Calculated properties

compound & system & method & remark & result \\
\hline
α-cristobalite SiO2(101) with 4.9 single silanols per nm², after adding 2.5 HF per nm² & one impact of a neutral 50 eV Ar atom, incident along the normal, aimed at a point 0.1 Å from the highest Si atom, on a line that passes 0.65 Å from F 0.4 Å above the top and 0.10 Å from Si 1.1 Å below the top, slab at 0 K, at the moment of the greatest force on the projectile & r2SCAN molecular dynamics & the total energy wasn't well conserved; one trajectory, not a mean & Ek(projectile) 27.06 eV \\
TiN(111), with a full layer of NH in the places of the next N & one impact of a neutral 25 eV Ar atom, incident along the normal, on a line that passes 1.44 Å from H 1.0 Å above the top and 1.54 Å from H 1.0 Å above the top, slab at 0 K, depths below the host's highest atom, negative above it & r2SCAN molecular dynamics & one trajectory, not a mean & kinetic energy carried by the projectile 1.2 fs into the trajectory 25.03 eV; kinetic energy carried by the projectile 7.1 fs into the trajectory 24.99 eV; kinetic energy carried by the projectile 13 fs into the trajectory 24.36 eV; kinetic energy carried by the projectile 19 fs into the trajectory 21.74 eV; kinetic energy carried by the projectile 26.6 fs into the trajectory 14.65 eV; kinetic energy carried by the projectile 36.8 fs into the trajectory 3.32 eV \\
rearranged form of bare β-Si3N4(0001) & one impact of a neutral 25 eV Br atom, incident along the normal, aimed at a point 0.1 Å from the highest Si atom, on a line that passes 0.10 Å from Si 0.6 Å below the top and 1.66 Å from N at the top, slab at 0 K, depths below the host's highest atom, negative above it & r2SCAN molecular dynamics & one trajectory, not a mean & kinetic energy carried by the projectile 1.2 fs into the trajectory 25.21 eV; kinetic energy carried by the projectile 9.2 fs into the trajectory 25.38 eV; kinetic energy carried by the projectile 17.2 fs into the trajectory 25.54 eV; kinetic energy carried by the projectile 25.3 fs into the trajectory 23.54 eV; kinetic energy carried by the projectile 32.4 fs into the trajectory 11.60 eV; kinetic energy carried by the projectile 36.4 fs into the trajectory 4.92 eV \\
Si(100)-(2×1):Cl with one Cl per dimer Si atom & one impact of a neutral 50 eV Kr atom, incident along the normal, on a line that passes 1.91 Å from Si 1.2 Å below the top and 0.14 Å from Si 2.5 Å below the top, slab at 0 K, depths below the host's highest atom, negative above it & r2SCAN molecular dynamics & one trajectory, not a mean & kinetic energy carried by the projectile 1.2 fs into the trajectory 50.04 eV; kinetic energy carried by the projectile 7.3 fs into the trajectory 49.95 eV; kinetic energy carried by the projectile 13.3 fs into the trajectory 49.48 eV; kinetic energy carried by the projectile 19.4 fs into the trajectory 48.45 eV; kinetic energy carried by the projectile 25.6 fs into the trajectory 47.52 eV; kinetic energy carried by the projectile 31.8 fs into the trajectory 47.63 eV \\
a-Al2O3 with F (reconstructed) & one impact of a neutral 35 eV Ar atom, incident along the normal, on a line that passes 1.32 Å from F 0.7 Å above the top and 1.45 Å from Al 0.5 Å below the top, slab at 0 K, depths below the host's highest atom, negative above it & r2SCAN molecular dynamics & one trajectory, not a mean; a learned potential made the glass & kinetic energy carried by the projectile 1 fs into the trajectory 35.02 eV; kinetic energy carried by the projectile 6 fs into the trajectory 34.90 eV; kinetic energy carried by the projectile 11 fs into the trajectory 33.85 eV; kinetic energy carried by the projectile 16.1 fs into the trajectory 29.88 eV; kinetic energy carried by the projectile 21.4 fs into the trajectory 25.83 eV; kinetic energy carried by the projectile 27.1 fs into the trajectory 21.69 eV \\
initially bare monoclinic HfO2(-111), after adding 10.7 HF per nm² & one impact of a neutral 25 eV Ar atom, incident along the normal, aimed at a point 0.1 Å from the highest Hf atom, on a line that passes 1.08 Å from F 1.5 Å above the top and 1.79 Å from F 0.9 Å above the top, slab at 0 K, depths below the host's highest atom, negative above it & r2SCAN molecular dynamics & the total energy wasn't well conserved; one trajectory, not a mean & kinetic energy carried by the projectile 44 fs into the trajectory 3.83 eV; kinetic energy carried by the projectile 57.5 fs into the trajectory 4.84 eV; kinetic energy carried by the projectile 71 fs into the trajectory 4.75 eV; kinetic energy carried by the projectile 83.6 fs into the trajectory 4.73 eV \\
bare Al(111) & one impact of a neutral 25 eV Ar atom, incident along the normal, aimed at a point 0.1 Å from the highest Al atom, on a line that passes 0.10 Å from Al at the top and 1.54 Å from Al 2.5 Å below the top, slab at 0 K, depths below the host's highest atom, negative above it & r2SCAN molecular dynamics & one trajectory, not a mean & kinetic energy carried by the projectile 1.2 fs into the trajectory 25.02 eV; kinetic energy carried by the projectile 7.1 fs into the trajectory 24.94 eV; kinetic energy carried by the projectile 13 fs into the trajectory 24.43 eV; kinetic energy carried by the projectile 19.1 fs into the trajectory 22.24 eV; kinetic energy carried by the projectile 26 fs into the trajectory 8.35 eV; kinetic energy carried by the projectile 27.5 fs into the trajectory 5.10 eV \\
(2×1)-O phase on Mo(110), with half a monolayer of O in threefold hollow sites & one impact of a neutral 35 eV Ar atom, incident along the normal, aimed at a point 0.1 Å from the middle of the widest gap between the top atoms, on a line that passes 1.57 Å from Mo 0.1 Å below the top and 1.60 Å from Mo 0.1 Å below the top, slab at 0 K, depths below the host's highest atom, negative above it & r2SCAN molecular dynamics & one trajectory, not a mean & kinetic energy carried by the projectile 36.5 fs into the trajectory 7.57 eV; kinetic energy carried by the projectile 51.4 fs into the trajectory 0.49 eV; kinetic energy carried by the projectile 74.4 fs into the trajectory 2.84 eV; kinetic energy carried by the projectile 104.3 fs into the trajectory 4.11 eV; kinetic energy carried by the projectile 132.5 fs into the trajectory 4.64 eV; kinetic energy carried by the projectile 159.8 fs into the trajectory 4.71 eV \\
free monolayer of h-BN & one impact of a neutral 15 eV Ar atom, incident along the normal, aimed at a point 0.1 Å from the highest B atom, on a line that passes 0.10 Å from B at the top and 1.38 Å from N at the top, slab at 0 K, depths below the host's highest atom, negative above it & r2SCAN molecular dynamics & one trajectory, not a mean & kinetic energy carried by the projectile 91.5 fs into the trajectory 0.89 eV; kinetic energy carried by the projectile 121.1 fs into the trajectory 0.90 eV \\
clean (0001) surface of ruthenium & one impact of a neutral 75 eV Ar atom, incident along the normal, aimed at a point 0.1 Å from the middle of the widest gap between the top atoms, on a line that passes 1.46 Å from Ru at the top and 1.58 Å from Ru at the top, slab at 0 K, depths below the host's highest atom, negative above it & r2SCAN molecular dynamics & one trajectory, not a mean & kinetic energy carried by the projectile 0.7 fs into the trajectory 75.04 eV; kinetic energy carried by the projectile 4.1 fs into the trajectory 74.96 eV; kinetic energy carried by the projectile 7.5 fs into the trajectory 74.61 eV; kinetic energy carried by the projectile 10.9 fs into the trajectory 73.17 eV; kinetic energy carried by the projectile 14.4 fs into the trajectory 68.13 eV; kinetic energy carried by the projectile 18.2 fs into the trajectory 53.58 eV \\
free sheet of graphene & one impact of a neutral 25 eV Ar atom, incident along the normal, aimed at a point 0.1 Å from the highest C atom, on a line that passes 0.10 Å from C at the top and 1.36 Å from C at the top, slab at 0 K, depths below the host's highest atom, negative above it & r2SCAN molecular dynamics & one trajectory, not a mean & kinetic energy carried by the projectile 1.2 fs into the trajectory 25.03 eV; kinetic energy carried by the projectile 7.1 fs into the trajectory 24.80 eV; kinetic energy carried by the projectile 13.1 fs into the trajectory 22.72 eV; kinetic energy carried by the projectile 19.8 fs into the trajectory 14.13 eV; kinetic energy carried by the projectile 23.1 fs into the trajectory 8.95 eV; kinetic energy carried by the projectile 33.3 fs into the trajectory 0.88 eV \\